DFT results

RPBE//rev-vdW-DF2 gives the reaction Ir(MeCp)(chd)* → Ir(cyclo[CH2CHCHCHCHCH])(MeCp)* + H* on Ir(111) precovered with 3.7 NH per nm² (1.61 nm² cell, chd: 1,3-cyclohexadiene) (remark: the barrier may be too high, as the path starts above the reactants' lowest state; the layer rearranges into a higher form than its reference, and a lower one may exist; the search may have missed a lower arrangement of the layer; it binds differently on the clean surface) a transition-state destabilization relative to the clean surface, both energies referenced to the gas (positive = less stable) of 1.48 eV.
ωB97M-V//ωB97X-D3(BJ) gives the gas-phase dissociation BH3(NH3) → BH3 + NH3 (remark: not checked against measurements) a BDE at 0 K of 1.14 eV.
ωB97M-V//r2SCAN+rVV10 gives the etch reaction 1/2 Ga2O3(s) + 3 HCl(g) + TMEDA(g) → GaCl3(TMEDA)(g) + 1.5 H2O(g) (TMEDA = tetramethylethylenediamine) of solid Ga$_{2}$O$_{3}$ [C2/m] (remark: only r2SCAN+rVV10 has a lab check's verdict) an overall energy of reaction per atom etched of -1.66 eV.
HSE06-D3(BJ)//r2SCAN+rVV10 gives (cyclopentadienyl)tris(dimethylamido)hafnium adsorbed on a full inhibitor layer of butyltrihydroxysilane (bound by Si(nBu)(OH)3 + H* → SiC4H11O2* + H2O; 2.8 per nm²), less one molecule per cell, on a-SiO$_{2}$ (4.1 OH/nm²) (1.45 nm² cell) (remark: not checked against measurements; a better pose may have been missed; one patch of a glass that a learned potential made; the slab has a lower form) an energy of molecular adsorption, with negative values meaning bound of -0.87 eV.
transition-state theory on rev-vdW-DF2//r2SCAN+rVV10 predicts that RuO4 adsorbed on a full inhibitor layer of butylamine (bound by BuNH2 → C4H10N* + ½ H2; 2.5 per nm²), less one molecule per cell, on pristine Ru(0001) (1.57 nm² cell) (remark: not checked against measurements; a better pose may have been missed; the adsorbed precursor has a lower state, perhaps behind a barrier; with estimated vibrations) has an Arrhenius activation energy for molecular desorption (250 °C) of 4.30 eV, a log10 of the first-order rate constant for molecular desorption in s⁻¹ at 150 °C of -33.5, a log10 of the first-order rate constant for molecular desorption in s⁻¹ at 250 °C of -23.7 and a log10 of the first-order rate constant for molecular desorption in s⁻¹ at 350 °C of -17.0.
HSE06 on r2SCAN geometries predicts that an In atom (bonded to 6 O; 4.00 Å from the defect) at an O vacancy (charge 0; the missing O was bonded to 3 Ga; nearest metals Ga at 1.5 Å, Ga at 1.6 Å, Ga at 2.2 Å, Ga at 3.5 Å and Ga at 3.9 Å) in amorphous oxide of In and Ga in the atomic ratio 1:5 (remark: such values missed their lab check, which had only other elements; a learned potential made the glass) has a ¹¹⁵In nuclear quadrupole coupling constant (C_Q) of -266 MHz.
HSE06-D3(BJ)//r2SCAN+rVV10 gives the reaction Sn (adatom) + Si (top layer) → Sn (top layer) + Si (adatom) (incorporation of an adatom) on clean Si(001)-2×1, strained by −1.5% in its plane (2.29 nm² cell) (remark: not checked against measurements) a reaction energy for incorporation (negative = exothermic) of 0.25 eV.
PBE0-D3(BJ)//ωB97X-D3(BJ) predicts that gaseous SbO2F (name: fluorodioxoantimony) (remark: not checked against measurements) has an IP_vert of 11.84 eV, an IE_ad of 11.39 eV, an EA_v of 2.09 eV, an EA_adiab of 3.48 eV and a vertical detachment energy of the anion of 4.07 eV.
scalar-relativistic LDA gives an isolated pair of neutral Ca and Tc atoms (lowest electronic state found, relative to the separate atoms) (remark: not checked against measurements) a pair potential V(r) at r = 0.6 Å of 860.6 eV, a pair potential V(r) at r = 0.7 Å of 513.5 eV, a pair potential V(r) at r = 0.8 Å of 301.1 eV, a pair potential V(r) at r = 0.9 Å of 178.6 eV, a pair potential V(r) at r = 1 Å of 109.3 eV and a pair potential V(r) at r = 1.1 Å of 67.74 eV.
HSE06 on r2SCAN+rVV10 geometries predicts that Ruddlesden-Popper Sr3Ti2O7 with 1 La for Sr and 1 Al for Ti in 2 formula units (lowest arrangement found, stress-free, space group Amm2) (remark: not checked against measurements) has a theoretical energy gap of 3.53 eV.
r²SCAN predicts that polar orthorhombic (Pca21) HfO2 with Pr on 6.25% of the cation sites and compensating vacancies on 1.56% of the O sites (stress-free, one quasi-random Hf30Pr2O63 cell) (remark: not checked against measurements) has a K$_{VRH}$ of 204 GPa and a G$_{H}$ of 105 GPa.
transition-state theory on optB88-vdW//r2SCAN+rVV10 gives tetrakis(dimethylamido)hafnium adsorbed on a full inhibitor layer of trimethoxy(phenyl)silane (bound by SiPh(OMe)3 → SiC9H13O3* + ½ H2; 1.3 per nm²), less one molecule per cell, on bare W(110) (1.48 nm² cell, gas at 10 Pa) (remark: not checked against measurements; with estimated vibrations) a log₁₀ of the equilibrium fractional surface coverage of the undissociated molecule at 250 °C, reactions excluded of 0.0.
rev-vdW-DF2//r2SCAN+rVV10 predicts that the reaction HfCp(OMe)3 → Hf(C5H5)(OMe)2* + OMe* (HfCp(OMe)3 = (cyclopentadienyl)trimethoxohafnium) on amorphous WO$_{3}$ with 4.1 OH/nm² (model of the native oxide on W) (1.46 nm² cell) (remark: not checked against measurements; one patch of a glass that a learned potential made; other bonds change too) has a reaction energy before product desorption, relative to the separated reactants of -1.39 eV.
rev-vdW-DF2 predicts that CH$_{3}$NCH(O)O(ads) → CH$_{3}$NCHO(ads) + O(ads) on the Cu(111) surface (remark: this method missed its lab check) has a reaction barrier measured from the adsorbed reactant of 0.16 eV.
rev-vdW-DF2 gives Ta(HN(CH3)2)(N(CH3)2)4(NH) adsorbed on N-terminated ε-TaN(10-11) a shortest bond from adsorbate Ta to surface Ta of 3.54 Å, a shortest interfacial C–Ta bond, adsorbate C to surface Ta of 2.78 Å, a shortest interfacial N–Ta bond, adsorbate N to surface Ta of 2.19 Å, a largest Ta-N bond length inside the adsorbate of 2.50 Å and a largest C-N bond length inside the adsorbate of 1.48 Å.
PBE0-D3(BJ)/SMD//B3LYP-D4 with 12 explicit outer waters predicts that the ligand exchange [Cu(C$_{2}$H$_{8}$N$_{2}$)(H$_{2}$O)]⁺ + C$_{2}$H$_{8}$N$_{2}$ → [Cu(C$_{2}$H$_{8}$N$_{2}$)$_{2}$]⁺ + H$_{2}$O in water (ligand, in any protonation state: ethylenediamine) (remark: the same calculation in ωB97M-V/SMD missed its lab check; the method's mean absolute error on like measurements is 2.2 log units; a structure keeps a stray imaginary mode) has a log₁₀ K$_{bind}$ (25 °C) of 6.7.
rev-vdW-DF2//r2SCAN+rVV10 predicts that tricarbonyl(trimethylenemethane)ruthenium adsorbed on a full inhibitor layer of acetylacetone (enol) (bound by Hacac + OH* → C5H7O2* + H2O; 2.0 per nm²) on a-TiO$_{2}$ (4.1 OH/nm²) (1.46 nm² cell) (remark: not checked against measurements; one patch of a glass that a learned potential made) has an energy of molecular adsorption, with negative values meaning bound of -0.70 eV.
ωB97M-V/C-PCM//B3LYP-D4 gives the aqueous oxidation of the Si-H bond of SiH2(SiH3)-H (a cluster model of silicon) by HO2⁻ (3 further explicit waters, etchant at 1 mol/L, multistep oxidation) (remark: this method missed its lab check; the change with temperature is unreliable) a log10 of the pseudo-first-order Eyring rate constant per bond in s⁻¹ at 80 °C and 1 mol/L etchant of 0.1.
r2SCAN+rVV10 predicts that an S atom (bonded to H and C, and to Hf of the surface; donating an H bond to O) of intact adsorbed EtSH on clean (001) face of HfO$_{2}$ in the monoclinic phase (coverage 0.95 per nm²) (remark: the surface is metastable, as it has a lower form; at best metastable, as a reacted form is lower) has a S-H bond distance of 1.37 Å, a S-C bond distance of 1.83 Å, a d(S–Hf_surf) of 2.72 Å, a H···O hydrogen-bond length (as donor) of 1.98 Å and a vertical distance above the highest heavy atom of the adsorbate-free surface of 1.6 Å.
ωB97X-D3(BJ) predicts that the product complex of the gas-phase reaction HfCpCl3 + SiH(OSiH3)3 → HfHCpCl2 + SiCl(OSiH3)3 (singlet; second reactant: a molecular model of a hydride; surface modeled: silica) has a r(Si–Cl) for the bond made in the reaction of 2.03 Å and a MBO of the Si–Cl bond that forms in the reaction of 1.19.
optB88-vdW//rev-vdW-DF2 predicts that AlH(CH$_{3}$)(ads) → AlH(ads) + CH$_{3}$(ads) on γ-TiAl(110) with Al termination (remark: the same calculation in rev-vdW-DF2 missed its lab check; no saddle was found on the path) has a forward barrier on the proposed reaction coordinate, measured from the adsorbed reactant of 0.48 eV.
LDA predicts that a 5-layer stack of WSe2 in AbA CaC AcA BaB AbA stacking (sites lettered from the bottom, anions in capitals) (remark: not checked against measurements; the LDA lacks long-range dispersion) has an interlayer binding energy per interface of 12.93 meV/Å².
r2SCAN+rVV10 gives a free-standing (100) film of 12 cation layers cut from polar orthorhombic (Pca21) Hf0.5Zr0.5O2 (polar axis c, Hf and Zr in alternate planes, bare) (remark: not checked against measurements) a surface formation energy (mean of both faces) of 1.88 J/m2, an energy with respect to the bulk monoclinic (P21/c) phase of 288.5 meV per cation, a parent-crystal ΔE vs. bulk monoclinic (P21/c) of 38.7 meV per cation and an E$_{vac}$ at the face with positive polarisation charge referenced to E$_{vac}$ at the face with negative polarisation charge of -0.46 eV.
r²SCAN gives a Zn atom (bonded to 4 O at 1.86 to 2.03 Å) in amorphous oxide of In and Zn in the atomic ratio 1:5 (defect-free, quenched sample 2) (remark: such values missed their lab check; a learned potential made the glass; the sign means little, as η is near 1) a QCC C_Q for Zn-67 of -18.8 MHz and an asymmetry parameter of the nuclear quadrupole interaction of 0.94.